First-principles data

We ran hybrid DFT (HSE06) on a W dopant on a Ga site (W_Ga) in wurtzite gallium(III) nitride (space group #186) (charge +2, spin 1/2, about Cs symmetry, nucleus: Ga with 4 N at 1.92 to 2.03 Å, 3.27 Å from the atom with the most spin, mean of 2 alike) and found that its ⁶⁹Ga quadrupolar coupling constant CQ is 28.9 MHz, its asymmetry parameter of the electric-field-gradient (EFG) tensor is 0.22, its Voronoi atomic spin population ρ is 0.006 electrons, its s-projected spin magnetization within the atom's PAW sphere is 0.002 electrons, its net p-electron spin within the atom's projector augmented-wave sphere is 0.003 electrons and its d-projected spin magnetization within the atom's PAW sphere is 0.001 electrons.

When a pair made of a Zn dopant on a Ga site and a Cl dopant on an O site (Zn_Ga–Cl_O) in β-gallia (charge +1, spin 1/2, on the Ga site with 4 O at a mean 1.84 Å and the O site with 3 Ga at a mean 1.91 Å, about C1 symmetry, nucleus: Ga with 4 O at 1.82 to 1.88 Å, 3.12 Å from the atom with the most spin) is calculated with PBEsol on HSE06 geometries, the ⁶⁹Ga quadrupolar coupling constant CQ is 20.5 MHz and the Voronoi atomic spin population ρ is -0.002 electrons.